| formula | space group | case | functional | work function φ [eV] |
|---|---|---|---|---|
| tetragonal SrNi4In2 | #140 | (101)-oriented surface, d_slab = 5.5 Å | r²SCAN | 3.34 |
| ScHfSn | P4/nmm | (100) surface, 6.3 Å film | HISS | 3.72 |
| orthorhombic Fe3Ni4 | #71 | (001)-oriented surface, d_slab = 8.7 Å | r²SCAN | 4.38 |
| RuPtNi2 | P4/mmm | (110) surface, 11.2 Å film | DFT-LDA | 5.48 |
| tetragonal LaNiAs2 | #129 | (100)-oriented surface, d_slab = 7.9 Å | HSE | 3.62 |
| tetragonal CoNi2Zn | #123 | (110)-oriented surface, d_slab = 3.6 Å | r²SCAN | 4.61 |
| rhombohedral Nb6Cu7 | #166 | (10-11)-oriented surface, d_slab = 4.2 Å | GGA-PBEsol | 4.23 |
| tetragonal Hf2Au3 | #139 | (110)-oriented surface, d_slab = 4.9 Å | r²SCAN | 4.33 |